Computed values

At the LC-ωPBE level, NiRbO6I (space group P312, trigonal) (with the lattice vectors of KNiO6I) shows a calculated bandgap of 8.49 eV.